DFT results

MgCd3Te4 [Amm2] by vdW-DF => volume 37.1 Å³ per atom
ZnRh$_{2}$NiC (zinc rhodium nickel carbide) [P4/mmm] by HSE => computed band gap 0.00 eV
ZnAl$_{2}$SnN$_{4}$ (zinc aluminum tin nitride) [I-4] by HSE => computed smallest direct gap 3.028 eV, hole mass (harmonic mean over directions) 0.646 m_e
BaSrBiSbO$_{6}$ [R3] by HSE => energy of formation -2.03 eV per atom